First-principles data

When Cu$_{6}$In$_{2}$SnSb (Pmm2) is calculated with optB86b-vdW, the average DOS within approximately ±0.4 eV of the Fermi level is 0.311 states/eV per atom.
When Rh3CoGa4 (P4/mmm) is calculated with DFT (PBEsol), the average DOS within approximately ±0.4 eV of the Fermi level is 0.417 states/eV per atom, the spin polarisation near the Fermi level is 3.80 % and the maximum atom-resolved spin moment is 0.448 Bohr magnetons.
We ran r2SCAN+rVV10 on a manganese dopant on a tantalum site in Ta$_{2}$AlC MAX phase (P6$_{3}$/mmc) (1 in 16) and found that its average DOS within approximately ±0.4 eV of the Fermi level is 0.303 states/eV per atom, its spin polarisation near the Fermi level is 6.75 %, its total spin magnetic moment of the cell is 3.497 Bohr magnetons and its maximum atom-resolved spin moment is 3.306 Bohr magnetons.
We ran r2SCAN meta-GGA on Ca$_{4}$Zr$_{3}$TaN$_{8}$ (R-3m) and found that its average DOS within approximately ±0.4 eV of the Fermi level is 0.130 states/eV per atom.
When a zinc dopant on a cobalt site in Co$_{4}$PdSe$_{8}$ (I-4m2) (1 in 8) is calculated with OFR2, the average DOS within approximately ±0.4 eV of the Fermi level is 0.616 states/eV per atom.
When BaNb$_{5}$O$_{8}$ (P4/m) is calculated with r2SCAN meta-GGA, the average DOS within approximately ±0.4 eV of the Fermi level is 0.167 states/eV per atom.
When a neutral platinum vacancy defect in Pt$_{2}$Ge (I4/mmm) (24-atom cell) is calculated with DFT (PBEsol), the average DOS within approximately ±0.4 eV of the Fermi level is 0.313 states/eV per atom.
We ran r2SCAN+rVV10 on a neutral germanium-on-indium antisite defect in Ge$_{2}$BiInTe$_{5}$ (P3m1) (36-atom cell) and found that its average DOS within approximately ±0.4 eV of the Fermi level is 0.210 states/eV per atom.
We ran r2SCAN meta-GGA on a sodium dopant on a silicon site in TaSi$_{2}$ (P3$_{1}$12) (1 in 18) and found that its average DOS within approximately ±0.4 eV of the Fermi level is 0.278 states/eV per atom.
When WMo3 (P2/m) is calculated with HSE06 hybrid DFT, the average DOS within approximately ±0.4 eV of the Fermi level is 0.443 states/eV per atom.
We ran DFT (PBEsol) on TiPtPd (Pnma) and found that its average DOS within approximately ±0.4 eV of the Fermi level is 0.625 states/eV per atom.
When a germanium dopant on a silicon site in Rh$_{2}$AgSi (P4/mmm) (1 in 8) is calculated with HISS, the average DOS within approximately ±0.4 eV of the Fermi level is 0.307 states/eV per atom.
We ran r2SCAN meta-GGA on a neutral Zr vacancy (site 1 of 2) in Zr3TiN4 (Cmmm) (32-atom cell) and found that its average DOS within approximately ±0.4 eV of the Fermi level is 0.326 states/eV per atom.
When a neutral yttrium vacancy defect in YRuIrSi$_{2}$ (I-4m2) (25-atom cell) is calculated with r2SCAN meta-GGA, the average DOS within approximately ±0.4 eV of the Fermi level is 0.377 states/eV per atom.
When Ti$_{2}$VCN$_{2}$ (I4/mmm) is calculated with OFR2, the average DOS within approximately ±0.4 eV of the Fermi level is 0.426 states/eV per atom.
When a zinc dopant on an aluminum site in Ba$_{2}$WAlO$_{6}$ (Fm-3m) (1 in 4) is calculated with MS1, the average DOS within approximately ±0.4 eV of the Fermi level is 0.384 states/eV per atom.
When SrAu10Zn2 (P-1) is calculated with DFT (PBEsol), the average DOS within approximately ±0.4 eV of the Fermi level is 0.292 states/eV per atom.
We ran HSE06 hybrid DFT on Zr2Nb (P4/nmm) and found that its average DOS within approximately ±0.4 eV of the Fermi level is 1.142 states/eV per atom.
When Zr$_{3}$MoZn$_{2}$ (Cmmm) is calculated with r2SCAN+SOC, the average DOS within approximately ±0.4 eV of the Fermi level is 0.769 states/eV per atom.
We ran r2SCAN meta-GGA on a neutral aluminum-on-barium antisite defect (14-fold site) in Ba$_{4}$SrGaAl$_{5}$ (P-6m2) (44-atom cell) and found that its average DOS within approximately ±0.4 eV of the Fermi level is 0.585 states/eV per atom.
We ran rVV10 on In$_{4}$S$_{3}$Se$_{2}$Te (Cm) and found that its average DOS within approximately ±0.4 eV of the Fermi level is 0.097 states/eV per atom.
We ran DFT-LDA on Mg$_{2}$Sc$_{2}$Au$_{3}$Zn (P-4m2) and found that its average DOS within approximately ±0.4 eV of the Fermi level is 0.511 states/eV per atom.
We ran vdW-DF-C09 on Au$_{3}$In$_{2}$Sb$_{2}$ (P-1) and found that its average DOS within approximately ±0.4 eV of the Fermi level is 0.368 states/eV per atom.
When a neutral copper-on-gold antisite defect (site 3 of 3) in Ca$_{6}$Au$_{5}$Cu (C2/m) (36-atom cell) is calculated with r2SCAN meta-GGA, the average DOS within approximately ±0.4 eV of the Fermi level is 0.629 states/eV per atom.
We ran HSE06 hybrid DFT on BaRh$_{2}$Zn$_{2}$ (I4/mmm) and found that its average DOS within approximately ±0.4 eV of the Fermi level is 0.246 states/eV per atom.
We ran DFT-LDA on HfTi$_{7}$C$_{2}$N$_{2}$ (Pmm2) and found that its average DOS within approximately ±0.4 eV of the Fermi level is 0.606 states/eV per atom.
When a neutral Co-on-Pt antisite in Ca2CoPtN (P4/mmm) (30-atom cell) is calculated with GAM, the average DOS within approximately ±0.4 eV of the Fermi level is 0.583 states/eV per atom, the spin polarisation near the Fermi level is -24.68 %, the total spin magnetic moment of the cell is 2.388 Bohr magnetons and the maximum atom-resolved spin moment is 1.820 Bohr magnetons.
When a germanium dopant on an arsenic site (4-fold site) in CaPdAs$_{2}$ (P2$_{1}$/m) (1 in 16) is calculated with r2SCAN meta-GGA, the average DOS within approximately ±0.4 eV of the Fermi level is 0.338 states/eV per atom.
When a lanthanum dopant on a molybdenum site in MoP (P3m1) (1 in 18) is calculated with r2SCAN+rVV10+SOC, the average DOS within approximately ±0.4 eV of the Fermi level is 0.414 states/eV per atom.
We ran HSE12 on an arsenic dopant on a palladium site (11-fold site) in Pd$_{2}$Ge (P31m) (1 in 18) and found that its average DOS within approximately ±0.4 eV of the Fermi level is 0.166 states/eV per atom.
When an yttrium dopant on a lanthanum site in LaGa$_{2}$ (Cmmm) (under -2.4% of biaxial strain in the (11-20) plane, 25% Y) is calculated with MS2, the average DOS within approximately ±0.4 eV of the Fermi level is 0.529 states/eV per atom.
When InAu$_{3}$ (Fm-3m) is calculated with DFT (PBEsol), the average DOS within approximately ±0.4 eV of the Fermi level is 0.286 states/eV per atom.